Simulation summary

Task: estimate the rev-vdW-DF2 result for EtCpH adsorbed on Al/Co-terminated CoAl(110) (EtCpH: 1-ethylcyclopentadiene).
Answer: smallest bond length between C of the adsorbate and Co of the surface 2.06 Å, smallest bond length between C of the adsorbate and Al of the surface 2.45 Å and max. C-C bond length (adsorbate) 1.54 Å